Calculated properties

rhombohedral Pd2NiGe4 in R-3m, (11-20) facet, slab thickness = 5.8 Å / HSE12s / calculated energy band gap 0.00 eV
tetragonal Nb5Mo4Ru in P4/mmm / HISS / near-Fermi-level density of states (DOS, window half-width ≈ 0.2 eV) 0.425 states/eV per atom
cubic Cs3ScF6 in Fm-3m / SevenNet-0 (machine-learned potential) / E_form -3.27 eV atom⁻¹
tetragonal La2Co4Ge3As in P4mm, neutral As_i, 30 atoms per supercell, pure elements as reference / PET-OMat-S (machine-learned potential) / defect formation energy 2.52 eV
orthorhombic Nb3WMo2 in Imma, (001) facet, slab thickness = 13.6 Å / r²SCAN / WF 4.61 eV
Y4SnPTe2 in P2/m, neutral P vacancy, 32-atom cell, from the pure elements / GGA-PBEsol / defect formation energy 4.07 eV
orthorhombic Ca2Pd3 in Cmce, (110) facet, slab thickness = 7.0 Å / r2SCAN+rVV10 / WF 3.65 eV
hexagonal Ni3GeSi in P-6m2, (11-20) facet, slab thickness = 11.4 Å / mBEEF (remark: doubtful: it includes the strain energy of another functional's geometry) / γ_surf 1.67 J/m²
HfZr4C5 in I4/mmm, (110) surface, 4.7 Å film / r²SCAN / γ_surf 1.79 J/m²
orthorhombic InGa5P6 in Pmm2, neutral V_P (site 2 of 4), supercell size: 24 atoms / GGA-PBEsol / average outward relaxation of the first-neighbor shell around the defect -0.198 Å / largest displacement magnitude among host-lattice atoms 0.425 Å
trigonal TiMo3Ga2C2 in P3m1 / HSE (remark: doubtful: it includes the strain energy of another functional's geometry) / E_form -0.38 eV atom⁻¹
orthorhombic Mg4La2IrCu in Amm2, neutral Ir_Mg (next to 1 Cu, 2 Ir, 5 La and 4 Mg), 24 atoms per supercell, pure elements as reference / GGA-PBEsol / defect formation energy 0.31 eV